DFT results

HSE06-D3(BJ) on r2SCAN+rVV10 geometries gives an antiparallel bilayer of HfS2 on GaS midway between AbbA BaC and AbbA CbA stacking (sites lettered from the bottom, anions in capitals, strained to a common lattice) (remark: not checked against measurements) a ΔV (top vacuum − bottom vacuum) of -12.8 mV.
rev-vdW-DF2 gives Janus MoSSe (Se-Mo-S from bottom to top) on monolayer WSe₂ with AbA CaC stacking (anion positions in capital letters, lowest plane first, strained to remove the lattice mismatch) (remark: not checked against measurements) a ΔV (top vacuum − bottom vacuum) of -729.6 mV, an interlayer shear frequency ωS in the rigid-layer model of 17.0 cm⁻¹ and an interlayer breathing mode of rigid layers of 28.9 cm⁻¹.
LDA gives a stack of α-In2Se3-type In2S3 (fourfold side up), α-In2Se3-type In2S3 (fourfold side up) and α-In2Se3-type In2S3 (fourfold side down) (bottom to top) in AcBbA BaCcB CaAbC stacking (atomic planes listed from the bottom, A/B/C for anions and a/b/c for cations) (remark: not checked against measurements; rough, as the gap is nearly or fully closed) a ΔV (top vacuum − bottom vacuum) of 1111.1 mV and a perpendicular 2D polarization P⊥ (positive from bottom to top) of 9.838 pC/m.
HSE06-D3(BJ) on r2SCAN+rVV10 geometries predicts that two-layer HfS₂ with antiparallel alignment and atomic planes ordered AbC AcB from bottom to top (biaxial strain ε = -4%, site order: bottom to top, uppercase = anion) (remark: not checked against measurements) has a ΔV (top vacuum − bottom vacuum) of 53.0 mV.